With RPBE ΔSCF on r2SCAN+rVV10 geometries, we obtain for a surface Mo atom (bonded to 10 Mo, and to N and Al of the adsorbate; 0.1 Å above the adsorbate-free surface's top heavy atom; one of 3 alike) beside intact adsorbed Al(NMe2)3 on adsorbate-free Mo (110) facet (coverage 0.89 per nm²) (remark: its lab check passed, but had no case like this) a binding energy of the Mo 3d5/2 photoemission line (zero at the Fermi level, calibrated using one measured line) of 227.79 eV and a ΔBE(Mo 3d5/2) vs. the substrate peak of -0.11 eV. With r2SCAN ΔSCF, we obtain for the V_S-Se_S associate in molybdenite (MoS2) (P63/mmc) (2H polytype, at the measured lattice, charge 0, atom: Se with 3 Mo at 2.51 to 2.55 Å and 3 S at 3.10 to 3.21 Å, part of the defect) (remark: such values missed their lab check, which had only other elements) a Se 3d binding energy minus that of selenium substituting for sulfur in charge state 0 of -0.02 eV, an initial-state contribution to the Se 3d core-level shift relative to substitutional Se on the S site in charge state 0 of -0.01 eV and a Se 3d XPS shift due to final-state effects (referenced to selenium substituting for sulfur in the 0 charge state) of -0.01 eV. With HSE06 on r2SCAN geometries, we obtain for a Zn atom (bonded to 4 O; 3.18 Å from the defect) at interstitial H (charge -1; as H on metal; nearest metals Zn at 1.6 Å, Ga at 2.9 Å, Zn at 3.0 Å, Zn at 3.2 Å and Ga at 3.4 Å) in amorphous Ga-Zn oxide (Ga:Zn = 1:2) (remark: such values missed their lab check; a learned potential made the glass; usually not the lowest form at this charge) a ⁶⁷Zn quadrupolar coupling constant C_Q of 15.3 MHz. With RPBE//r2SCAN+rVV10, we obtain for the reaction Hf(CF3COO)2* + Cl* + CF3COOH(g) → Hf(CF3COO)3* + HCl(g) at a top Hf atom (originally bonded to 4 O and 3 Cl) on chlorinated monoclinic HfO2(-111), with 9.2 Cl per nm² (1.31 nm² cell) (remark: not checked against measurements; includes the strain of a crowded layer; may include a rearrangement of the surface) a reaction energy for uptake of the ligand of 1.48 eV. Calculations on the Mg_Ga-Fe_Ga associate in wurtzite GaN (in its lowest form at each charge) with DD-r2SCAN (remark: not checked against measurements) yield a charge-state -1 relaxation volume, Fermi level pinned to the valence band edge of 4.1 Å^3, a relaxation volume of the defect with charge -1, electron chemical potential at the CBM of -1.9 Å^3, a ∂E^f/∂ε_biax, (001) plane, tensile ε > 0, q = -1, E_F = VBM of -76 meV/% and a dE^f/dε under [100] uniaxial tension, charge state -1, E_F = E_V of -26 meV/%. With HSE06-D3(BJ)//r2SCAN+rVV10, we obtain for the reaction O-GaMe2* + glycol → O-GaMe(OCH2CH2OH)* + CH4 (co-reactant's ligand exchange; following O-H* + GaMe3 → O-GaMe2* + CH4; the grafted Ga is bonded to one O and one OH of the surface) on α-cristobalite SiO2(101) surface with 4.9 single silanol groups/nm² (1.63 nm² cell) an E_LUMO of the reacted slab vs. vacuum (any gas-phase product removed) of -1.18 eV. With HISS, we obtain for a Si dangling bond (backed by two N and one O) with an added NH2 near the Si2N2O/Si(001) interface (3.4 Å into the amorphous Si2N2O from interface 2) (remark: one site in one model; shallow levels aren't counted; a lower structure may be missing; the passivant also bonds to other atoms) a stable charge q for E_V ≤ E_F ≤ E_C of Si of 0.00 e. With r2SCAN, we obtain for a Zn atom (bonded to 4 O and 1 H; to 4 O without the defect; 1.81 Å from the defect) at interstitial H (charge -1; as H on metal; nearest metals Ga at 1.8 Å, Zn at 1.8 Å, Zn at 2.8 Å, In at 2.9 Å and Ga at 3.1 Å) in amorphous 1:3:2 indium-gallium-zinc oxide (remark: not checked against measurements; a learned potential made the glass; usually not the lowest form at this charge; without the cell's charged background, about 0.2 eV higher per unit of positive charge; with the core hole its sign may differ) a Zn 1s XPS binding energy shift (initial-state approximation) referenced to the mean of all Zn sites in the defect-free film of 0.35 eV and an initial-state chemical shift of the Zn 1s XPS binding energy from the same atom's defect-free value of 0.11 eV. With RPBE//r2SCAN+rVV10, we obtain for the removal of one surface atom as AlBr3(g) on AlN(10-10) with NH2 singly capping each uppermost Al and H singly capping each uppermost N, 4.3 NH2 per nm² of which are substituted by Br (0.93 nm² cell) (remark: not checked against measurements; an upper bound) a removal energy at the easiest site found, with any ligands taken from the surface of 7.70 eV. With r2SCAN, we obtain for 3C-SiC (F-43m) with O on 1.56% of the Si sites (7.6×10²⁰ cm⁻³) (periodic array of neutral dopants, at the undoped r2SCAN lattice, site symmetry mm2, no spin-orbit coupling) (remark: not checked against measurements; other states lie between the host-like edges) a calculated change in E_g with doping (host-like valence edge to host-like conduction edge) of 0.079 eV. Calculations on the gas-phase ligand exchange MgCp2 + AlH3 → MgHCp + AlH2Cp with r2SCAN-D4//ωB97X-D3(BJ) (remark: not checked against measurements) yield a reaction enthalpy ΔH_r (298 K) of 55.9 kJ mol⁻¹. Calculations on the band of the C-H stretch of CH3 bonded to two Rh (the higher in wavenumber of 2 such; one mode per cell) at the reacting site after the step AlMe3 → AlMe2* + Me* on bare (111)-oriented Rh (1.0 nm² cell) with PBEsol (remark: the product may have lower forms) yield an average interatomic distance in the bonds that stretch of 1.107 Å. With PBEsol + non-self-consistent spin-orbit coupling on rescaled r2SCAN geometries, we obtain for a free-standing 0.92 nm diameter [100] nanowire of Ru2Al3 (I4/mmm) (15 atoms per repeat, as Al9Ru6) a g(E_F), electronic density of states per atom at the Fermi level of 0.444 states/(eV atom). With r2SCAN, we obtain for the 12 Ga atoms in amorphous 2:1:3 indium-gallium-zinc oxide (defect-free, quenched sample 4) (remark: such values missed their lab check; a learned potential made the glass) an average absolute nuclear quadrupole coupling constant C_Q of ⁷¹Ga across all sites of 14.9 MHz and an average absolute ⁷¹Ga NQCC (C_Q) across the 10 sites bonded to 4 O atoms of 14.6 MHz. Calculations on a hydroxyl's H at interstitial H (charge +1) in amorphous In-Ga oxide (In:Ga = 1:5) with LAK on r2SCAN geometries (remark: such values missed their lab check, which had only other elements; a learned potential made the glass; some sites include a lasting rearrangement of the glass) yield a ²H quadrupole coupling e²qQ/h (C_Q), average magnitude over the 9 sites with the H-bearing O bonded to 1 In and 1 Ga of 0.205 MHz and a ²H quadrupole coupling e²qQ/h (C_Q), average magnitude over the 4 sites with the H-bearing O bonded to 1 In and 2 Ga of 0.211 MHz. With RPBE, we obtain for diffusion of the pair of substitutional Ru and a vacancy on Si sites along the (112)[1-10] symmetric tilt grain boundary in C11b WSi2 (remark: not checked against measurements) an E_seg relative to the same defect in bulk WSi2 (negative = bound) of -2.39 eV.